crystal, space group, system, functional, remark, ΔH_f [eV per atom], experiment
Al12Y, Fm-3m, -, r²SCAN, -, 0.33, -
CuGaSe4Si, Ama2, -, r²SCAN, -, -0.50, -
CdGa2, I4/mmm, -, BEEF-vdW, -, 0.04, -
AsCr2, Fm-3m, -, r²SCAN, not the ground state; doubtful, 0.09, -
B4Fe2Zr, Immm, -, BEEF-vdW, doubtful: it includes the strain energy of another functional's geometry, -0.49, -
ZrFeSb, P63mc, -, SevenNet-0 (machine-learned potential), -, -0.48, -
WNb2O6, C222, -, HSE06, doubtful: it includes the strain energy of another functional's geometry, -1.95, -
In6Pd, P4/mmm, -, TPSS, doubtful: it includes the strain energy of another functional's geometry, -0.10, -
Cr2GaN, R3m, spins ferromagnetic, r²SCAN, doubtful, -0.35, -
BaCe2O6Sr3, C2, -, r²SCAN, doubtful: it includes the strain energy of another functional's geometry, -2.95, -
In8N3As4Sb, P3m1, -, HSE06, doubtful: it includes the strain energy of another functional's geometry, 0.07, -
MnNi5P, P4/mmm, -, WC, doubtful: it includes the strain energy of another functional's geometry, -0.30, -
chalcopyrite CdP2Si, -, -, r²SCAN, -, -0.28, "formation enthalpy = -108.8 kJ/mol, or -0.2819 eV/atom"
Al3GaN3P, Cm, -, PET-MAD-S 1.6 (machine-learned potential), -, -0.98, -
AgCu2Ni, P2/m, -, optB86b-vdW, -, 0.14, -
ThMn12-type Fe12La, -, -, r²SCAN, -, 0.08, -